Calculated properties

According to DFT-PBE, a Si substitutional on N (SiN) in GaAlNAs (Pmm2) (1 in 8) (remark: doubtful: the average over energy may be far from the value at the Fermi level itself, and can even change the other way) has a density of states within about 0.4 eV of the Fermi energy of 0.158 states/eV per atom. At the PBEsol+D3 level, a neutral missing As atom (VAs) in Al4PAsSb2 (R3m) (32-atom cell, from the pure elements) (remark: doubtful: it includes the strain energy of another functional's geometry) shows an E_f of 3.84 eV. At the RPBE level, the (110) surface of Mn2CdSi (P4/mmm) (5.8 Å film) shows a density of states within about 0.2 eV of the Fermi energy of 0.832 states/eV per atom, a spin polarization around the Fermi energy of -30.29 % and a highest spin magnetic moment among all atomic sites of 3.072 μB. According to DFT-PBE, Ti3CoPd2Ge3 (Amm2) has a volume of 15.2 Å3/atom. At the DFT-PBE level, the (001) B1 CdO surface (11.8 Å film) (remark: doubtful: it includes the strain energy of another functional's geometry) shows a surface formation energy of 0.46 J/m². Experiment gives CdO (Fm-3m) a mean surface energy of 0.5 J/m² (rough surface enthalpy from heat of dissolution of powder, heat of solution calorimetry). According to PET-OMat-S (machine-learned potential), TiVO4 (I-4m2) (remark: without LO-TO splitting) has a highest optical phonon frequency at Γ of 597 cm^-1. According to PBE+D3, InGaAl2Sb4 (Cm) (remark: doubtful: it includes the strain energy of another functional's geometry) has an E_form of -0.15 eV per atom. At the DFT-PBEsol level, Na6S5O (P31m) shows a density of 2.093 g/cm^3, a mean nearest-neighbour distance of 2.266 Å, an a-axis lattice constant of 7.429 Å, a c-axis lattice parameter of 5.217 Å, an average O nearest-neighbor distance of 1.714 Å and an average S nearest-neighbor distance of 2.042 Å. At the DFT-PBE level, the (100) FeTeSe surface (Pmn2_1) (9.3 Å film) (remark: doubtful) shows an E_vac − EF of 4.83 eV. At the DFT-PBE level, the (100) GeSiN2O surface (P2_1) (14.4 Å film) shows a valence band maximum below the vacuum level of 6.95 eV. At the MACE-MPA-0 (machine-learned potential) level, the (11-20) CdCuSe2 surface (R3m) (6.0 Å film) shows a surface formation energy of 0.29 J/m². At the DFT-PBE level, TiO2 (Pnma) shows an a-axis lattice constant of 5.979 Å, a lattice constant b of 3.772 Å and a c-axis lattice parameter of 9.049 Å. According to DFT-PBEsol, a freestanding sheet of Ge2SbAlSe5 (P3m1) (2 layers) (remark: doubtful) has an E_vac − EF of 3.88 eV. According to DFT-PBE, the (010) Na2S surface (Pnma) (10.8 Å film) has an electron affinity of 2.29 eV. At the DFT-PBEsol level, the (100) TaWSi4 surface (C2/m) (4.0 Å film) shows a calculated band gap of 0.00 eV. At the r²SCAN+rVV10 level, a Ga substitutional on Si (GaSi) (site 1 of 2) in NbTi3Si2Ge2 (Pm) (1 in 8) shows a substitution energy E_sub of 0.20 eV. According to DFT (LDA), Sn3Ge4C3 (Cm) has a volume of 17.8 Å3/atom. According to HSEsol, Cd2TeSe (P-4m2) has a calculated band gap of 1.15 eV. According to HSEsol, O3-type NaCrS2 (R-3m) has a net magnetic moment μ of 0.75 Bohr magnetons per atom. At the DFT-PBE level, the (111) surface of Au (Im-3m) (9.4 Å film) (remark: doubtful: it includes the strain energy of another functional's geometry) shows a surface formation energy of 0.85 J/m². In experiments on Au (Fm-3m), the mean surface energy is 1.35 J/m² (solid-vapor interface). According to optB88-vdW, a Pb substitutional on Ga (PbGa) (2-fold site) in PdGa5 (I4/mcm) (1 in 20) has a density of states within about 0.4 eV of the Fermi energy of 0.263 states/eV per atom. According to PET-OMat-S (machine-learned potential), the (10-10) Sc2GaN3 surface (P-3m1) (5.5 Å film) has a surface formation energy of 1.77 J/m². According to DFT-PBE, the (0001) surface of Fe2Ni (P-3m1) (12.3 Å film) has an E_vac − EF of 4.00 eV. According to HSE06@PBE, the (11-20) wurtzite CdS surface (P6_3mc) (8.3 Å film) has a calculated band gap of 2.75 eV. Experiment gives bulk CdS (wurtzite, P63mc) a band gap of 2.42 eV (at Γ).